DFT results

HSE06 hybrid DFT predicts that the neutral V_Mo defect (site 2 of 2) in TiMo₃Te₈ (space group P-6m2) (36-atom simulation cell, with respect to the elemental phases) (remark: doubtful: it includes the strain energy of another functional's geometry) has a defect formation energy of 4.46 eV.

optPBE-vdW gives the neutral V_La defect in MgLaCu₂Ga₂ (space group C2/m) (24-atom simulation cell, with respect to the elemental phases) (remark: doubtful: it includes the strain energy of another functional's geometry) a defect formation energy of 3.43 eV.

OFR2 gives the neutral V_N defect (site 3 of 4) in ordered Sc₀.₈₇₅Al₀.₁₂₅N (space group Pmmm) (32-atom simulation cell, with respect to the elemental phases) (remark: doubtful: it includes the strain energy of another functional's geometry) a defect formation energy of 4.09 eV.

PET-OMat-S (machine-learned potential) gives the neutral Se_S defect (site 3 of 3) in ordered SnS₀.₇₅Se₀.₂₅Te (space group P3m1) (36-atom simulation cell, with respect to the elemental phases) (remark: doubtful: it includes the strain energy of another functional's geometry) a defect formation energy of -0.09 eV.

DFT (PBEsol) gives a neutral Al-on-Cu antisite in Cu2Al5 (space group R-3m) (49-atom cell, Al-rich) (remark: doubtful) a defect formation energy of 0.04 eV.

PET-OMAD-S (machine-learned potential) gives the neutral V_N defect (next to 3 Al and 1 Nb) in Nb₃AlC₂N₂ (space group P3m1) (32-atom simulation cell, with respect to the elemental phases) a defect formation energy of 3.57 eV.

N12 predicts that the neutral Ru_Ti defect (site 3 of 3) in Ti₃Ta₂NbRu₆ (space group P4mm) (24-atom simulation cell, with respect to the elemental phases) has a defect formation energy of 2.11 eV.

optB88-vdW gives the neutral Rh_Y defect in Y₂RhGa₆ (space group P-3) (27-atom simulation cell, with respect to the elemental phases) (remark: doubtful: it includes the strain energy of another functional's geometry) a defect formation energy of 1.76 eV.

mBEEF predicts that the neutral Inᵢ defect in InGa₅P₃Sb₃ (space group P1) (24-atom simulation cell, with respect to the elemental phases) (remark: doubtful: it includes the strain energy of another functional's geometry) has a defect formation energy of 2.42 eV.

MS1 gives the neutral Hᵢ defect in In₆NAs₅ (space group Cm) (36-atom simulation cell, with respect to the elemental phases) (remark: doubtful: it includes the strain energy of another functional's geometry) a defect formation energy of 0.26 eV.

PET-OMAD-S (machine-learned potential) predicts that the neutral V_Pt defect in RuPtAgAl (space group F-43m) (32-atom simulation cell, with respect to the elemental phases) has a defect formation energy of 1.40 eV.

r2SCAN meta-GGA gives the neutral Oᵢ defect in Zr₈C₃N₂ (space group C2/m) (26-atom simulation cell, with respect to the elemental phases) a defect formation energy of -6.02 eV.

HSE06 hybrid DFT predicts that the neutral V_Te defect (site 2 of 2) in La₈Ge₃AsTe₄ (space group R-3m) (32-atom simulation cell, with respect to the elemental phases) (remark: doubtful: it includes the strain energy of another functional's geometry) has a defect formation energy of 4.45 eV.

r2SCAN+D3(BJ)-ATM gives the neutral V_Se defect (next to 2 Cd and 2 Zn) in ordered Cd₀.₇₅Zn₀.₂₅S₀.₂₅Se₀.₇₅ (space group Amm2) (32-atom simulation cell, with respect to the elemental phases) a defect formation energy of 3.44 eV.

MACE-MPA-0 (machine-learned potential) gives the neutral Vac_N defect (next to 3 Ti, 1 V and 2 Zr) in ZrTi₂VN₄ (space group F222) (32-atom simulation cell, with respect to the elemental phases) a defect formation energy of 2.43 eV.

optB88-vdW gives a neutral Hg interstitial in Ca2HgBr6 (space group C2/m) (27-atom cell, from the pure elements) (remark: doubtful: it includes the strain energy of another functional's geometry) a defect formation energy of 1.00 eV.

HSE06 hybrid DFT predicts that the neutral Al_Ga defect (site 5 of 6) in Ga₆AlBAs₈ (space group Pm) (64-atom simulation cell, with respect to the elemental phases) (remark: doubtful: it includes the strain energy of another functional's geometry) has a defect formation energy of -0.32 eV.

DFT-LDA predicts that the neutral V_Mo defect in W₂MoSe₂Te₄ (space group P3m1) (36-atom simulation cell, with respect to the elemental phases) (remark: doubtful: it includes the strain energy of another functional's geometry) has a defect formation energy of 3.19 eV.

vdW-DF2 predicts that the neutral Hᵢ defect in BaPd₂Bi₃ (space group R-3m) (24-atom simulation cell, with respect to the elemental phases) (remark: doubtful: it includes the strain energy of another functional's geometry) has a defect formation energy of 1.33 eV.

rVV10 predicts that a neutral Ar interstitial in NbVI6 (space group P-31m) (24-atom cell, from the pure elements) (remark: doubtful) has a defect formation energy of 1.74 eV.

HSE06 hybrid DFT gives a neutral O vacancy (next to 1 Zn) in Na2CaZn2O4 (space group C2/m) (27-atom cell, from the pure elements) (remark: doubtful: it includes the strain energy of another functional's geometry) a defect formation energy of 4.43 eV.

SevenNet-0 (machine-learned potential) gives the neutral V_Al defect (site 2 of 3) in Y₄PtAl₃ (space group Pmm2) (32-atom simulation cell, with respect to the elemental phases) a defect formation energy of 1.38 eV.

r2SCAN+D3(BJ) gives the neutral Fᵢ defect in clinopyroxene NaInGe₂O₆ (40-atom simulation cell, with respect to the elemental phases) a defect formation energy of 0.03 eV.

TM gives a neutral Cd vacancy (site 1 of 6) in Cd6HgTe7 (space group P1) (28-atom cell, from the pure elements) (remark: doubtful: it includes the strain energy of another functional's geometry) a defect formation energy of 2.33 eV.